| Formula | Symmetry | Method | Remark | Magnetization M [μB per atom] |
|---|---|---|---|---|
| BaAuBi | P63/mmc | r²SCAN+rVV10 | - | 0.00 |
| L12 Pt3Ag | Pm-3m | DFT-r2SCAN | - | 0.00 |
| CaYHf3N5 | R3m | DFT-r2SCAN | - | 0.00 |
| YHf2Au7 | P4/mmm | DFT-r2SCAN | - | 0.00 |
| Cd3Te2S | P3m1 | DFT-r2SCAN | - | 0.00 |
| InNb5Te3 | Cm | r²SCAN+rVV10 | - | 0.00 |
| Ba10V6O25 | P-6 | r²SCAN+rVV10 | - | 0.00 |
| silver trifluoride | P21/c | DFT-r2SCAN | - | 0.00 |
| N2O3 | P-421m | r²SCAN+rVV10 | - | 0.00 |
| Ba2LuGa3O8 | P4/mmm | r²SCAN+rVV10 | - | 0.00 |
| Zr3P2SeI | R3m | r²SCAN+D4 | - | 0.00 |
| MgBe3Se4 | P-4m2 | DFT-r2SCAN | - | 0.00 |
| BaB5C2N2H3 | Cm | DFT-r2SCAN | - | 0.00 |
| V3C2 | R-3c | DFT-PBEsol | - | 0.00 |
| Sr2CaWO6 | P21/c | DFT-r2SCAN | - | 0.00 |
| Ag4AuRu3(SO4)8 | P-1 | DFT-r2SCAN | the magnetic order is undecided | 0.10 |
| yttrium orthoaluminate | Pbcm | r²SCANh | - | 0.00 |
| Ag3As2O7 | P-421m | DFT-r2SCAN | - | 0.00 |
| Ni16CuGa15 | Fm-3m | DFT-r2SCAN | - | 0.00 |
| Nb4SiS4 | I4/mcm | DFT-PBEsol | - | 0.00 |
| Gd8Si4O19 | P1 | DFT-r2SCAN | the magnetic order is undecided | 0.23 |
| YSnSb4Te4 | R-3m | DFT-r2SCAN | - | 0.00 |
| ZnAlON | R32 | DFT-r2SCAN | - | 0.00 |
| La17ScZn18Si18 | P-6m2 | DFT-r2SCAN | - | 0.06 |
| Hf3Sn2O8 | Pc | DFT-r2SCAN | - | 0.00 |
| Ni5Rh2Ga | P4/mmm | DFT-r2SCAN | - | 0.60 |
| Al23O7 | P3m1 | DFT-PBEsol | - | 0.00 |
| Hf4GaSn2N2 | P63/mmc | DFT-r2SCAN | - | 0.00 |
| Ba5BeB2N6 | I4/mmm | r²SCAN+rVV10 | - | 0.00 |
| AlGeTaO6 | Pbcn | DFT-r2SCAN | - | 0.00 |
| Nb2SiS6 | P-3m1 | r²SCAN+rVV10 | - | 0.00 |
| Ca2SeS | R3m | r²SCAN+rVV10 | - | 0.00 |